Crystal, Space group, Method, Remark, Alloy formation enthalpy from the R3 parent compounds InSc3O6 and InAl3O6 [meV/atom]
InSc2AlO6, "R3, No. 146", HSE06, doubtful: it includes the strain energy of another functional's geometry, 18.52